Task: estimate the PET-OMAD-S (machine-learned potential) result for ordered Ga0.5Al0.125In0.375As0.5Sb0.5 (Cm).
Answer: E_form -0.01 eV/atom

Task: estimate the DFT-HSE06 result for a 2D form of HBiSe2O6.
Answer: cell length a 4.778 Å, lattice parameter b 4.798 Å and vertical distance between the top and bottom atoms 4.940 Å

Q: What does DFT-r2SCAN give for ordered Sc0.625Al0.375N (P-4)?
A: The cell length a is 4.715 Å and the lattice constant c is 9.239 Å.

Task: estimate the PET-OMat-S (machine-learned potential) result for In4Ga2Sb5P (C2) (remark: doubtful).
Answer: mixing enthalpy with respect to C2/m In2GaSb3 and C2/m In2GaP3 1.079 meV atom⁻¹

Q: What does MS-PBEl give for the Al3Co2Nb(110) surface (P4/mmm) (d_slab = 8.0 Å)?
A: The work function φ is 4.45 eV.

Task: estimate the rev-vdW-DF2 result for the CuPdMg3(100) surface (Cmcm) (d_slab = 6.7 Å) (remark: doubtful: it includes the strain energy of another functional's geometry).
Answer: γ_surf 1.05 J m⁻²

Task: estimate the DFT-PBEsol result for the ordered CdS0.8Te0.2(100) surface (I-4m2) (d_slab = 6.3 Å).
Answer: γ_surf 0.40 J m⁻²

Task: estimate the r2SCAN+SOC result for the (10-10) surface of Ca2Pd (P-62m) (6.8 Å film).
Answer: ionization potential (IP) 2.72 eV

Task: estimate the DFT-PBEsol result for a neutral Ir vacancy (next to 4 Co and 8 Ir) in Ir3Co (Pmmm) (32-atom cell, Ir-rich).
Answer: ΔEf 2.17 eV

Task: estimate the r2SCAN+SOC result for Al substituting for Ga (site 1 of 3) in Sr2Pd3AuGa4 (P-4m2) (1 in 16).
Answer: DOS within ~0.4 eV of EF 0.482 states/eV per atom

Q: What does DFT-PBEsol give for AlGa2Ni4Y (R-3m)?
A: The lowest q = 0 optical phonon frequency ν_opt (minus sign if imaginary) is 89.48 cm^-1.

Q: What does vdW-DF-C09 give for the V3Ti(001) surface (P4/nmm) (d_slab = 12.5 Å)?
A: The work function φ is 2.85 eV.